* metallic rhodium [Fm-3m], vacant Rh lattice site at the 1/2⟨110⟩ pure edge dislocation, dislocation with b = 1/2⟨110⟩ lying along ⟨112⟩ in the (111) slip plane, defect–image distance 9.3 Å along the line: PBEsol distance from the dislocation core center to the most stable site 2.9 angstrom, percentage excess in Voronoi volume at its preferred site in the pristine core -2.1 %